Computed values

crystal	system	theory	remark	ΔH_298 with respect to the isolated reactants [kJ mol⁻¹]
pre-reactive complex for the protonolysis reaction IrF₆ + CH₃SH → Ir(CH₃S)F₅ + HF in the gas phase	quartet	ωB97M-V//ωB97X-D3(BJ)	not checked against measurements; strong spin-orbit coupling is left out	-82.8
the reactant complex of the gas-phase ligand exchange SiBr2(CH3)2 + Al(CH3)3 → SiBr(CH3)3 + Al(CH3)2Br	singlet	PW6B95-D3(BJ)//ωB97X-D3(BJ)	not checked against measurements	-33.1
MoBr₃I···SiH₂BrI product complex formed by gas-phase ligand exchange between MoBr₄ and SiH₂I₂	triplet	ωB97M-V//ωB97X-D3(BJ)	not checked against measurements	-21.6
the reactant complex of the gas-phase protolysis MoBr4 + CH3CH(CH3)OH → Mo(CH3CH(CH3)O)Br3 + HBr	triplet	PW6B95-D3(BJ)//ωB97X-D3(BJ)	not checked against measurements	-72.4
the reactant complex of the gas-phase abstraction Cu(hfac)(vtms) + H → Cu(Si(CH2)(CH3)2(CHCH2))(hfac) + H2	doublet; hfac: hexafluoroacetylacetonate, vtms: vinyltrimethylsilane, SiC5H12	PBE0-D3(BJ)//ωB97X-D3(BJ)	not checked against measurements	-46.7
the product complex of the gas-phase ligand exchange TiHI3 + SiH4 → TiH2I2 + SiH3I	singlet	ωB97M-V//ωB97X-D3(BJ)	not checked against measurements	58.1
reactant complex of the gas-phase protolysis Ta((CH3)3CN)(N(CH3)2)3 + CH3OH → Ta((CH3)3CN)(N(CH3)2)2(CH3O) + HN(CH3)2	singlet	PBE0-D3(BJ)//ωB97X-D3(BJ)	not checked against measurements	-27.3
Si(CH₃)₃(OCH₃)···Al(CH₃O)(CH₃)₂ product complex formed by gas-phase ligand exchange between Si(CH₃)₂(OCH₃)₂ and Al(CH₃)₃	singlet	r2SCAN-D4//ωB97X-D3(BJ)	not checked against measurements	-117.1
the reactant complex of the gas-phase reaction Ru(C2H5)Cp(CO)2 + Si(OH)(OSiH3)3 → Ru(C2H5)(OH)(CO)2 + Si(OSiH3)3(cyclo[CHCHCHCHCH])	singlet; second reactant: a molecular model of a lone silanol; surface modeled: silica	PBE0-D3(BJ)//ωB97X-D3(BJ)	not checked against measurements	-34.9
encounter complex of SiCl(CH₃)₃ and SiHCl preceding the gas-phase insertion that yields CH₃Si(CH₃)₂SiHCl₂	singlet	PW6B95-D3(BJ)//ωB97X-D3(BJ)	not checked against measurements	-38.4
ZrH₃F···SiH₃F product complex formed by gas-phase ligand exchange between ZrH₂F₂ and SiH₄	singlet	ωB97M-V//ωB97X-D3(BJ)	not checked against measurements	70.6
reactant complex of the gas-phase ligand exchange Pt(CH3)2(cod) + AlH(CH3)2 → PtH(CH3)(cod) + Al(CH3)3	singlet; cod: 1,5-cyclooctadiene	ωB97M-V//ωB97X-D3(BJ)	not checked against measurements	-56.8